DFT results

compound & system & theory & remark & result \\
\hline
a free-standing (010) film of 3 cation layers cut from polar orthorhombic (Pca21) ZrO2 & polar axis c, bare & r2SCAN on r2SCAN+rVV10 geometries & not checked against measurements & relative energy of the parent bulk polymorph, referenced to bulk monoclinic P21/c 50.0 meV per cation \\
a free-standing (011) film of 5 cation layers cut from polar orthorhombic (Pca21) HfO2 & polar axis c, bare & PBEsol on r2SCAN+rVV10 geometries & not checked against measurements & relative energy of the parent bulk polymorph, referenced to bulk monoclinic P21/c 60.0 meV per cation; vacuum level on the side the polarization points toward minus that on the opposite side -1.41 eV \\
Pca2_1 Hf$_{0.5}$Zr$_{0.5}$O$_{2}$ (111) slab in vacuum (2 cation layers) & P ∥ c, alt. Hf/Zr planes, 1×2 cell, 1 O²⁻ per 91 Å² relocated from (−) face to (+) face & LDA on r2SCAN+rVV10 geometries & not checked against measurements & relative energy of the parent bulk polymorph, referenced to bulk monoclinic P21/c 43.3 meV per cation \\